Calculations on the etch step (*O)2Si(OH)2 + HF(g) + NH3(g) → (*O)2SiF(OH) + H2O(g) + NH3(g) (HF replacing OH, with NH3 as the proton's relay) on OH-terminated α-quartz SiO2(0001) (9.7 geminal silanols/nm²) (1.44 nm² supercell) with HSE06-D3(BJ)//r2SCAN+rVV10 (remark: not checked against measurements; a proton is already shared or passed in the adsorbed state) yield a co-adsorption energy of both molecules before reaction (negative if bound) of -1.32 eV.
Calculations on the etch step (*N)SiF3 + HF(g) + H2O(g) → *NH + H2O(g) + SiF4(g) (HF breaking the last Si-N back bond, with H2O as the proton's relay; once the site has reacted with 2 HF; the site also has a dative bond to *NH2) on a-Si3N4 surface model with 4.3 NH2 sites and 4.3 NH sites per nm² (attack on the 1.72 Å bond of Si, initially 1.61, 1.61 and 1.63 Å from its three F neighbours and 1.72 and 2.15 Å from its two N neighbours, 1.16 nm² slab cell) with HSE06-D3(BJ)//r2SCAN+rVV10 with a ωB97M-V cluster correction (remark: not checked against measurements; one patch of a glass that a learned potential made; one site of one small amorphous model; the surface is metastable, as it has a lower form) yield a co-adsorption energy of the two reactant molecules (negative if bound) of -1.26 eV.
With RPBE//r2SCAN+rVV10, we obtain for the etch step (*Ge)2(*GeH)Ge(OH) + H2O(g) + H2O(g) → (*Ge)(*GeH)Ge(OH)2 + *GeH + H2O(g) (H2O breaking the Ge-Ge back bond, with a second H2O as the proton's relay) on H-Ge(100) surface (2×1, 1 H on each dimer atom) (cell area 1.28 nm²) (remark: not checked against measurements) a co-adsorption energy of the two reactant molecules (negative if bound) of -0.14 eV, an energy of the separated products relative to the separated reactants of 0.85 eV, an E(adsorbed products) − E(separated reactants) of 0.84 eV and a desorption energy of the gas-phase product of 0.02 eV.